Calculated properties

When a surface Hf atom (bonded to 6 O, and to N of the adsorbate; 1.4 Å below the adsorbate-free surface's top heavy atom) beside intact adsorbed Ta(NMe2)5 on OH-terminated amorphous HfO2 (6.7 OH nm⁻²) (coverage 0.84 per nm²) is calculated with PBEsol ΔSCF on r2SCAN+rVV10 geometries (remark: its lab check passed, but had no case like this; one small patch, and a learned potential made the glass; a bond of the surface opens; less sure for a transition metal in a compound), the Hf 4f7/2 chemical shift referenced to the substrate's own Hf 4f7/2 line is 0.46 eV.